Simulation summary

Crystal	Space group	Functional	Result
calcium nickel rhodium antimonide (Ca$_{2}$NiRhSb$_{2}$)	Ibam, No. 72	r2SCAN meta-GGA	mean Bader effective charge Q$_{B}$ of Ca 1.36 e; mean Bader effective charge Q$_{B}$ of Ni -0.25 e; mean Bader effective charge Q$_{B}$ of Rh -0.75 e; mean Bader effective charge Q$_{B}$ of Sb -0.86 e
barium technetium fluoride (Ba$_{2}$TcF$_{8}$)	C2/m, No. 12	r2SCAN meta-GGA	net magnetization 0.18 T
La-Ti-Ir compound LaTiIr	P4/nmm, No. 129	r2SCAN meta-GGA	occupation n_5d per La atom 2.4; DOS-weighted average of E − E$_{F}$ over occupied La 5d states -1.85 eV; occupation n_4f per La atom 0.2; DOS-weighted average of E − E$_{F}$ over occupied La 4f states -1.86 eV; occupation n_3d per Ti atom 2.8; DOS-weighted average of E − E$_{F}$ over occupied Ti 3d states -2.10 eV
Rh-Pt-In compound RhPt$_{6}$In	C2/m, No. 12	r2SCAN meta-GGA	mean Bader effective charge Q$_{B}$ of Rh 0.30 e; mean Bader effective charge Q$_{B}$ of Pt -0.24 e; mean Bader effective charge Q$_{B}$ of In 1.12 e
V-Mo-Al compound V$_{2}$MoAl	P4$_{2}$/mmc, No. 131	r2SCAN meta-GGA	ΔH$_{f}$ -0.20 eV per atom
ErSi	Pnma	r2SCAN meta-GGA	reflectance at 450 nm 46 %; reflectance at 550 nm 44 %; reflectance at 633 nm 42 %; reflectance at 650 nm 43 %
manganese palladium oxide (MnPd$_{2}$O$_{6}$)	Pnnm, No. 58	r2SCAN meta-GGA	hole effective mass along [010] 5.2 mₑ; hole eff. mass (a direction) 7.6 mₑ; m*$_{h}$,∥c 12 mₑ
Ca-Zn-In-Al compound Ca$_{2}$Zn$_{4}$In$_{3}$Al	P$\bar{4}$m2, No. 115	r2SCAN meta-GGA	absorption cross section per unit volume of a small sphere in water from 400 to 700 nm 13 μm²/μm³; absorption cross section per unit volume of a small sphere in water from 700 to 1350 nm 6.8 μm²/μm³
dysprosium cobalt gallium sulfide (Dy$_{3}$CoGaS$_{7}$)	P6$_{3}$, No. 173	r2SCAN meta-GGA	mean Bader effective charge Q$_{B}$ of Dy 1.99 e; mean Bader effective charge Q$_{B}$ of Co 0.94 e; mean Bader effective charge Q$_{B}$ of Ga 1.32 e; mean Bader effective charge Q$_{B}$ of S -1.18 e
NaAg$_{2}$AsS$_{4}$	I$\bar{4}$2m, No. 121	r2SCAN meta-GGA	modulus of elasticity in shear 10.1 GPa; E-modulus 28.0 GPa; Poisson ratio 0.39; ρ 3.89 g/cm³; modulus of hydrostatic compression 41.2 GPa; universal elastic anisotropy (A$_{U}$) 1.7
B$_{2}$Co$_{2}$Dy	I4/mmm, #139	r2SCAN meta-GGA	cell volume per atom 11.6 Å³/atom
AlB2-type ZrB$_{2}$	P6/mmm, No. 191	r2SCAN meta-GGA	ρλ figure of merit along the worst transport axis 24.2 ×10⁻¹⁶ Ω m²
Mn5VCl12	C2/m	r2SCAN+U+rVV10	EFG tensor eigenvalue V$_{zz}$ for V 0.01 ×10²¹ V/m²; V-site field-gradient asymmetry parameter 0.25; abs(C$_{Q}$) for V 0.012 MHz; highest V NQR frequency 0.003 MHz
EuBi3V4O16	P-4m2	r2SCAN meta-GGA	avg. Bader vol. (Eu) 14.7 Å³; avg. Bader vol. (Bi) 16.1 Å³; avg. Bader vol. (V) 7.6 Å³; avg. Bader vol. (O) 15.5 Å³
Hf-Au-Al compound Hf$_{2}$Au$_{8}$Al	Immm, No. 71	r2SCAN meta-GGA	plasma energy ħω_p 4.43 eV; rms electron group velocity at E$_{F}$ 6.94 ×10⁵ m/s; λ × ρ$_{0}$ 18.3 ×10⁻¹⁶ Ω m²; lowest plasma frequency ω$_{p}$ 2.63 eV; largest principal value of ω$_{p}$ 5.64 eV; product of resistivity and electron mean free path along the most favourable axis 11.8 ×10⁻¹⁶ Ω m²
magnesium aluminum boride (MgAlB$_{4}$)	Immm, No. 71	r2SCAN meta-GGA	plasma energy ħω_p 6.96 eV; rms electron group velocity at E$_{F}$ 11.8 ×10⁵ m/s; λ × ρ$_{0}$ 13.0 ×10⁻¹⁶ Ω m²; lowest plasma frequency ω$_{p}$ 6.69 eV; largest principal value of ω$_{p}$ 7.33 eV; product of resistivity and electron mean free path along the most favourable axis 12.0 ×10⁻¹⁶ Ω m²